We ran PBEsol on CrZn$_3$As$_2$Cl$_2$ [#35] and found that its longest distance from Cr to its first shell of neighbours is 2.823 Å.
We ran r2SCAN on CaAlMn2Bi4 [Pmm2] (on the lattice of CaMgMn2Bi4) and found that its magnetic moment is 0.00 μB per atom.
When Fe7Si4 [P-6m2] (on the lattice of Fe7Ge4) is calculated with AM05, the density of states within about 0.4 eV of the Fermi level is 0.928 states/eV per atom, the spin polarisation near the Fermi level is -33.97 % and the largest spin moment on one atom is 2.340 μB.
We ran LDA on ZrMoN2 [P-3m1] (+1% uniaxial strain along [1-100]) and found that its volume is 10.8 Å³ per atom.